## Zr2SnO3 (space group No. 187)
DFT-PBE results
remark: doubtful: it relaxed to a cell whose proportions differ from the given one's by over 8%
density of states N(E) averaged over approximately EF ± 0.2 eV: 0.627 states/eV per atom

## Au3Sn (space group No. 187)
DFT-r2SCAN results
density of states N(E) averaged over approximately EF ± 0.2 eV: 0.296 states/eV per atom
mean Fermi velocity ⟨vF⟩: 12.09 10⁵ m/s

## Cu2AgZn (space group No. 225)
RPBE results
density of states N(E) averaged over approximately EF ± 0.2 eV: 0.297 states/eV per atom
mean Fermi velocity ⟨vF⟩: 12.19 10⁵ m/s

## Ti2Ru4PtAl3 (space group No. 160)
r2SCAN+rVV10 results
density of states N(E) averaged over approximately EF ± 0.2 eV: 0.328 states/eV per atom

## ScNbNi2 (space group No. 6)
DFT-PBE results
density of states N(E) averaged over approximately EF ± 0.2 eV: 0.727 states/eV per atom
mean Fermi velocity ⟨vF⟩: 2.067 10⁵ m/s

## Al4N2PAs (space group No. 121)
DFT-PBEsol results
density of states N(E) averaged over approximately EF ± 0.2 eV: 0.191 states/eV per atom

## NbP (space group Pnma), +1.2% biaxial strain in the (100) plane
DFT-PBEsol results
density of states N(E) averaged over approximately EF ± 0.2 eV: 0.389 states/eV per atom
strain energy: 3.785 meV/atom
half-trace of the in-plane stress tensor (compression negative): 3.443 GPa

## PbCaRu2O6 (space group I-42m)
DFT-PBE results
density of states N(E) averaged over approximately EF ± 0.2 eV: 0.733 states/eV per atom
spin polarization near EF: -20.17 %
maximum local spin moment: 0.162 μB

## TiHfSe2Te2 (space group No. 6)
PBE+D3(BJ) results
remark: doubtful
density of states N(E) averaged over approximately EF ± 0.2 eV: 0.313 states/eV per atom

## MgZn (space group No. 221)
AM05 results
density of states N(E) averaged over approximately EF ± 0.2 eV: 0.317 states/eV per atom
mean Fermi velocity ⟨vF⟩: 12.85 10⁵ m/s

## fcc Pd
AM05 results
density of states N(E) averaged over approximately EF ± 0.2 eV: 2.129 states/eV per atom
mean Fermi velocity ⟨vF⟩: 2.998 10⁵ m/s
Voigt–Reuss–Hill shear modulus: 55.54 GPa
VRH Young's modulus: 152.9 GPa
elastic stiffness coefficient c11: 249.1 GPa
elastic stiffness coefficient c12: 186.2 GPa
measured: shear modulus = 43 GPa (polycrystal, coarse-grained, fully dense), Young's modulus = 112 GPa, C11 = 234.1 GPa, C12 = 176.04 GPa (single crystal, 300 K)

## LiAgB2C2 (space group No. 164)
optB88-vdW results
density of states N(E) averaged over approximately EF ± 0.2 eV: 0.090 states/eV per atom

## MnP-type PdGe
r2SCAN+rVV10 results
density of states N(E) averaged over approximately EF ± 0.2 eV: 0.249 states/eV per atom

## CoNiAl2 (space group P21), at 3 GPa
DFT-r2SCAN results
density of states N(E) averaged over approximately EF ± 0.2 eV: 0.723 states/eV per atom

## IrRhPt6 (space group P-6m2), -3.6% biaxial strain in the (0001) plane, other dimensions held
rev-vdW-DF2 results
density of states N(E) averaged over approximately EF ± 0.2 eV: 1.540 states/eV per atom

## Pt2SSeTe2 (space group No. 6)
rev-vdW-DF2 results
density of states N(E) averaged over approximately EF ± 0.2 eV: 0.323 states/eV per atom

## Zn2Cd2O3S (space group No. 123)
LDA (VWN) results
remark: doubtful
density of states N(E) averaged over approximately EF ± 0.2 eV: 0.117 states/eV per atom

## HfWN2 (space group No. 187), keeping the VWN2 lattice
DFT-PBEsol results
density of states N(E) averaged over approximately EF ± 0.2 eV: 0.211 states/eV per atom
mean Fermi velocity ⟨vF⟩: 3.293 10⁵ m/s

## TiSi (space group No. 65)
DFT-PBE results
density of states N(E) averaged over approximately EF ± 0.2 eV: 0.567 states/eV per atom

## Y3ScCu4 (space group No. 229), +1.5% isotropic strain within the (001) plane
DFT (LDA) results
density of states N(E) averaged over approximately EF ± 0.2 eV: 0.628 states/eV per atom
strain energy: 3.294 meV/atom
half-trace of the in-plane stress tensor (compression negative): 1.997 GPa

## AgSb2AlTe5 (space group No. 156)
TPSS results
density of states N(E) averaged over approximately EF ± 0.2 eV: 0.196 states/eV per atom

## Si5C4Ge (space group No. 8), uniaxial strain ε = +0.5% along [100]
PBE+D3 results
density of states N(E) averaged over approximately EF ± 0.2 eV: 0.107 states/eV per atom

## C15 YAl2, 0.5 GPa
LAK results
density of states N(E) averaged over approximately EF ± 0.2 eV: 0.514 states/eV per atom

## nickeline (NiAs), -3% isotropic strain within the (0001) plane
DFT-PBE results
density of states N(E) averaged over approximately EF ± 0.2 eV: 0.524 states/eV per atom
half-trace of the in-plane stress tensor (compression negative): -6.720 GPa

## SnSiGe2 (space group No. 115)
DFT-PBE results
density of states N(E) averaged over approximately EF ± 0.2 eV: 0.027 states/eV per atom

## beta-Cr2N
DFT-PBE results
density of states N(E) averaged over approximately EF ± 0.2 eV: 1.011 states/eV per atom

## Ta2Nb2CN3 (space group No. 8), uniaxial strain ε = +3% along [100]
DFT-PBEsol results
density of states N(E) averaged over approximately EF ± 0.2 eV: 0.330 states/eV per atom

## Ga2PSb (space group No. 160)
DFT-PBEsol results
remark: doubtful
density of states N(E) averaged over approximately EF ± 0.2 eV: 0.039 states/eV per atom

## GaPbTe (space group No. 166)
rev-vdW-DF2 results
density of states N(E) averaged over approximately EF ± 0.2 eV: 0.536 states/eV per atom

## Co3Al (space group No. 187)
DFT-PBEsol results
density of states N(E) averaged over approximately EF ± 0.2 eV: 0.760 states/eV per atom
mean Fermi velocity ⟨vF⟩: 3.087 10⁵ m/s
spin polarization near EF: -29.63 %
maximum local spin moment: 1.606 μB
Drude ħω_p (rms average over x, y and z): 4.989 eV
basal-plane Drude plasma energy ħω_p: 5.249 eV

## FeSi (space group No. 225)
DFT (LDA) results
remark: not the ground state
density of states N(E) averaged over approximately EF ± 0.2 eV: 1.526 states/eV per atom
mean Fermi velocity ⟨vF⟩: 2.289 10⁵ m/s
spin polarization near EF: -56.88 %
maximum local spin moment: 1.092 μB

## Zn2PbSn (space group Pm), on the lattice of Zn2PbBi
revPBE results
density of states N(E) averaged over approximately EF ± 0.2 eV: 0.440 states/eV per atom
mean Fermi velocity ⟨vF⟩: 10.09 10⁵ m/s